Computed values

monoclinic ZrCaP$_{2}$O$_{8}$ (C2/m) by MACE-MPA-0+D3(BJ) (machine-learned potential) => bulk modulus 62 GPa
Cu2Ga2SeS3 (C2) by DFT (r2SCAN) => bulk modulus 81 GPa